Crystal; Space group; Functional; Remark; ΔE_mix vs. P4/nmm RbLiBr2 and P4/nmm RbNaBr2 [meV atom⁻¹]
ordered Rb0.5Na0.25Li0.25Br; No. 99; hybrid DFT (HSE06); doubtful: the cell and its end members may not have kept one structure; 3.980